First-principles data

- SrAuAs (P-6m2): RPA@r2SCAN formation energy -0.95 eV per atom
- orthorhombic Mo2 Se8 V1 W1 (Imm2): vdW-DF-cx (remark: doubtful: it includes the strain energy of another functional's geometry) formation energy -0.62 eV per atom
- hexagonal As1 Hf4 S1 Si2 (P-6m2): DFT-PBEsol formation energy -0.96 eV per atom
- rhombohedral S2 Se1 Sn5 Te2 (R-3m): TM formation energy -0.40 eV per atom